## Si(111), with one H on each top Si atom, Mo atom (in Cl2HMoO2; bonded to 2 O, H and 2 Cl, and to Si of the surface) of reacted MoO2Cl2 (split into Cl2MoO (on H and Si) and O (on Si)), coverage 0.87 per nm²
r2SCAN+rVV10 results
remark: other products may be lower
height above the topmost non-hydrogen atom of the adsorbate-free surface: 2.2 Å

## bare monoclinic HfO2(-111), F atom (bonded to Mo; F-Mo 1.82 Å; one of 2 alike) of intact adsorbed MoF6, coverage 0.76 per nm²
r2SCAN+rVV10 results
remark: at best metastable, as a reacted form is lower
height above the topmost non-hydrogen atom of the adsorbate-free surface: 1.9 Å

## bare alpha-Al<sub>2</sub>O<sub>3</sub> (0001), F atom (bonded to Al of the surface; F-surface Al 1.66 Å) of reacted MoF6 (split into F4Mo (on Al and O) and 2 × F (on Al)), surface coverage 0.73 nm⁻²
r2SCAN+rVV10 results
remark: other products may be lower
height above the topmost non-hydrogen atom of the adsorbate-free surface: 2.2 Å

## α-cristobalite SiO2(101) with 4.9 single silanols per nm², Hf atom (in C7H12HfNO2; bonded to 2 O, N and 5 C, and to O of the surface) of the adsorbed product of the step O-Hf(C5H5)(NMe2)2* + H2O2 → O-Hf(C5H5)(NMe2)(OOH)* + HNMe2 (earlier: HfCp(NMe2)3 binds at O-H and loses NMe2 as HNMe2), coverage 0.61 per nm²
r2SCAN+rVV10 results
remark: the product may have lower forms
height above the topmost non-hydrogen atom of the adsorbate-free surface: 1.6 Å

## bare Mo(110), Mo atom (bonded to 2 O and 2 Cl, and to 2 Mo of the surface) of intact adsorbed MoO2Cl2, coverage 0.89 per nm²
r2SCAN+rVV10 results
remark: partly dissociated, with a bond stretched by over 18%; at best metastable, as a reacted form is lower
height above the topmost non-hydrogen atom of the adsorbate-free surface: 1.9 Å

## clean Si-Co-Si trilayer-terminated CoSi<sub>2</sub>(111), O atom (bonded to C; O-C 1.18 Å) of intact adsorbed CoCp(CO)2, surface coverage 0.91 nm⁻²
r2SCAN+rVV10 results
remark: partly dissociated, with a bond stretched by over 18%
height above the topmost non-hydrogen atom of the adsorbate-free surface: 2.4 Å

## bare TiN(100), N atom (bonded to 2 C and Hf, and to Ti of the surface; N-C 1.46 to 1.47 Å, N-Hf 2.29 Å, N-surface Ti 2.28 Å; one of 2 alike) of intact adsorbed HfCp(NMe2)3, coverage 0.86 per nm²
r2SCAN+rVV10 results
height above the topmost non-hydrogen atom of the adsorbate-free surface: 2.3 Å

## bare Pnma-NiSi(010) (shortest cell edge along b), Al atom (bonded to 3 H and N, and to 2 Ni and Si of the surface) of intact adsorbed AlH3(NMe3), surface coverage 0.89 nm⁻²
r2SCAN+rVV10 results
remark: the thin slab distorts; the surface is metastable, as it has a lower form; at best metastable, as a reacted form is lower
height above the topmost non-hydrogen atom of the adsorbate-free surface: 1.7 Å